Computed values

Hf<sub>2</sub>Zr<sub>2</sub>NbN<sub>5</sub> (R-3m) by r²SCAN => E<sub>f</sub> -1.76 eV per atom
Cd<sub>3</sub>S<sub>2</sub>Se (R3m) by HSE => cell volume per atom 26.6 Å³/atom
HfVSb (I4/mmm) by BEEF-vdW => density of states within about 0.2 eV of the Fermi energy 0.578 states/eV per atom
CsB3S5 (P1), -1.5% uniaxial strain along [100] by GGA-PBEsol => electron effective mass m* 1.04 m_e